With PBEsol+D3(BJ)-ATM, we obtain for SrGeCl6 (Fm-3m) a formation energy from the elements of -1.39 eV atom⁻¹.
Calculations on In$_5$N$_2$As$_3$ (R3m, #160) with SCAN+rVV10 (remark: doubtful: it includes the strain energy of another functional's geometry) yield a formation energy from the elements of 0.00 eV atom⁻¹.
Calculations on LaIrFeB$_2$ (I-4m2, #119) with r2SCAN yield a formation energy from the elements of -0.49 eV atom⁻¹.
With PBEsol, we obtain for cadmium pyroarsenate (P-1, #2) (at the lattice parameters of Mg$_2$As$_2$O$_7$) a calculated band-gap energy of 1.80 eV.